P adlayer on the Rh(100) surface (A = 1.16 nm²) was studied in r2SCAN+rVV10//rev-vdW-DF2, where its mean formation energy per adsorbate (0.9 per nm², against PH3(g) and H2(g)) equals -3.22 eV, its mean formation energy per adsorbate (2.6 per nm², against PH3(g) and H2(g)) equals -3.22 eV, its mean formation energy per adsorbate (5.2 per nm², against PH3(g) and H2(g)) equals -3.12 eV, its mean formation energy per adsorbate (6.0 per nm², against PH3(g) and H2(g)) equals -3.09 eV, its mean formation energy per adsorbate (7.7 per nm², against PH3(g) and H2(g)) equals -2.77 eV and its mean formation energy per adsorbate (8.6 per nm², against PH3(g) and H2(g)) equals -2.54 eV. Within HSE06, a B–Zn defect pair (B(Ga)–Zn(Ga)) in wurtzite gallium nitride (charge 0, spin 1/2, about C1 symmetry, nucleus: Ga with 4 N at 1.94 to 1.96 Å, 3.5 Å from the atom with the most spin) is found to have a quadrupole coupling eQVzz/h of ⁶⁹Ga of 3.72 MHz, a field-gradient asymmetry η of 0.68, a net spin on the atom (in its Voronoi cell) of -0.002 electrons, a net s spin on the atom (in its PAW sphere) of -0.001 electrons and a net p spin on the atom (in its PAW sphere) of -0.001 electrons. An ordered monolayer of the thiol C11H22S (R-SH → RS* + ½ H2, R = undec-10-enyl) on bare (111)-oriented nickel surface (areal density 5.5 nm⁻², 2-molecule supercell) was studied in rev-vdW-DF2, where its number of gauche bonds in the tails equals 0 per cell, its mean number of bonds to the surface equals 2.5 per molecule and its mean bond length from the molecule's S to the surface's Ni equals 2.21 Å. Within HSE06 on r2SCAN+rVV10 geometries, a 6-layer stack of BN in Ab Ca Ab Bc Ca Ab stacking (sites labeled bottom to top, uppercase for anions and lowercase for cations) (remark: not checked against measurements) is found to have a share of the conduction band minimum on layer 5 from the bottom of 38 % and a share of the conduction band minimum on layer 6 from the bottom of 27 %. Within RPBE//r2SCAN+rVV10, the ligand transfer F* + SiCl3(CH3) → Cl* + SiFCl2(CH3), which hands Cl to a top Zn atom (originally bonded to 5 F) on ZnF₂(110) slab (cell area 1.65 nm²) (remark: r2SCAN+rVV10 missed its lab check on barriers; a more strongly bound state lies off this path) is found to have an overall barrier (largest rise from any state to a later one, desorption included) of 1.00 eV. An In atom (bonded to 5 O; to 6 O without the defect; 2.48 Å from the defect) at an O vacancy (charge 0; the missing O was bonded to 4 In; nearest metals In at 1.7 Å, In at 2.0 Å, In at 2.5 Å, In at 2.9 Å and Zn at 3.7 Å) in amorphous oxide with a metal composition of In:Ga:Zn = 10:1:1 was studied in r²SCAN (remark: not checked against measurements; a learned potential made the glass; with the core hole its sign may differ), where its initial-state In 1s binding-energy shift (relative to its element's mean in the defect-free film) equals 0.04 eV and its initial-state In 1s binding-energy shift (relative to the same atom without the defect) equals 0.38 eV. the gas-phase oxidative addition Ir(hfac)(CO)2 + SiH2Cl2 → IrH(SiHCl2)(hfac)(CO)2 (hfac: hexafluoroacetylacetonate) was studied in ωB97X-D3(BJ), where its Hirshfeld charge on the Ir in the product equals 0.13 e. An ordered monolayer of the silanetriol C10H7F17O3Si (O-H* + R-Si(OH)3 → O-Si(OH)2R* + H2O, R = 1H,1H,2H,2H-perfluorodecyl) on hydroxylated monoclinic HfO₂(001) with 7.6 bridging OH per nm² was studied in optB88-vdW on rev-vdW-DF2 geometries (remark: not checked against measurements; the silanes aren't cross-linked; a small difference, which magnifies errors), where its reaction energy per added molecule (on going from 2.53 to 3.79 per nm², negative if favourable) equals -2.9 eV. Within HSE06 on r2SCAN geometries, a Zn atom (bonded to 4 O; 3.91 Å from the defect) at interstitial H (charge +1; as a hydroxyl; nearest metals Ga at 2.6 Å, In at 2.7 Å, In at 2.8 Å, In at 2.9 Å and Zn at 3.3 Å) in amorphous In-Ga-Zn oxide (In:Ga:Zn = 5:1:6) (remark: such values missed their lab check; a learned potential made the glass) is found to have a quadrupole coupling C_Q of ⁶⁷Zn of 19.5 MHz. The band of the bend of OH bonded to Si (the higher in wavenumber of 2 such; one mode per cell) at the reacting site after the step Zn-O-H* + Hf(NMe2)4 → Zn-O-Hf(NMe2)3* + HNMe2 (earlier: ZnMe2 binds at O-H and loses Me as CH4, then H2O replaces the grafted group's Me with OH, releasing CH4) on OH-terminated α-cristobalite SiO₂(101) with 4.9 single Si-OH groups per nm² (simulation cell of 1.6 nm²) was studied in PBEsol (remark: such values missed their lab check in r2SCAN+rVV10; the product may have lower forms), where its harmonic wavenumber equals 1187 cm-1. Within HSE06, an Al–H defect pair (Al(Si)–Hᵢ) in zircon-type hafnium silicate (ground-state configuration in each charge state) (remark: the pair may not be bound; not checked against measurements) is found to have a transition level above the valence band top at a hydrostatic volume change of -1.5% (0/-2) of 5.341 eV, a transition level above the valence band top at a hydrostatic volume change of +1.5% (0/-2) of 5.266 eV, a transition level above the valence band top at -2% biaxial strain in the (001) plane (0/-2) of 5.272 eV, a transition level above the valence band top at +2% biaxial strain in the (001) plane (0/-2) of 5.314 eV, a transition level above the valence band top at -1% strain under uniaxial stress along [100] in the most favourable orientation (0/-2) of 5.308 eV and a transition level above the valence band top at +1% strain under uniaxial stress along [100] in the most favourable orientation (0/-2) of 5.318 eV. Within HSE06, a F–vacancy defect pair (F(O)–Va(O)) in α-quartz germanium dioxide (ground-state configuration in each charge state) (remark: not checked against measurements) is found to have a relaxation volume (charge +1, Fermi level at the valence band top) of -11.9 Å³, a relaxation volume (charge +1, Fermi level at the conduction band bottom) of -2.9 Å³, a slope of the formation energy with tensile biaxial strain in the (001) plane (charge +1, Fermi level at the valence band top) of 57 meV/%, a slope of the formation energy with tensile strain under uniaxial stress along [100] (charge +1, Fermi level at the valence band top, minimum over orientations) of 7 meV/% and a slope of the formation energy with tensile strain under uniaxial stress along [100] (charge +1, Fermi level at the valence band top, maximum over orientations) of 42 meV/%. dissociation of adsorbed cyclo[C(CH₂CH₃)(SiI₃)CHCHCHCH] into adsorbed cyclo[C(CH₂CH₃)(SiI₂)CHCHCHCH] and adsorbed I on the Ni/Si-terminated NiSi(010) slab (axis convention b < a < c) was studied in r2SCAN+rVV10//rev-vdW-DF2 (remark: the same calculation in rev-vdW-DF2 missed its lab check; the surface itself rearranges; further bonds break past the saddle), where its activation barrier from the adsorbed reactant equals 0.73 eV and its energy of the transition state relative to the gas-phase reactant equals -1.80 eV. Within PBEsol + non-self-consistent spin-orbit coupling on rescaled r2SCAN geometries, a freestanding 1.32-nm-thick (0001)-oriented thin film of niobium disilicide (NbSi₂) [P6₂22, No. 180] (conduction along [112̄0] at 300 K, 6 atomic planes thick) (remark: not checked against measurements) is found to have a ballistic conductance per width of 7.57 G₀/nm, a ballistic conductance per cross-sectional area of 0.447 ×10¹⁵ S/m², a ratio to the bulk's ballistic conductance per area of 1.24 and a ratio to the bulk's conductivity (at the same constant relaxation time) of 0.884. Within r²SCAN, one additional O atom incorporated in an amorphous NbN matrix (in one cell, at the highest saddle of the easiest endless path, with nearby atoms Nb 2.09, Nb 2.13, Nb 2.21, Nb 2.29, Nb 2.36 Å away) (remark: a learned potential made the glass) is found to have a Bader charge of O of -1.34 e, a rough partial volume of O of 9.3 Å³ and a largest displacement of a host atom (one of N) of 2.16 Å. An In substitutional on vanadium (In(V)) in divanadium nitride (V₂N) [P3̄1m, No. 162] was studied in optB86b-vdW on r2SCAN geometries (remark: not checked against measurements), where its solution energy (against bulk In and bulk V) equals 4.22 eV.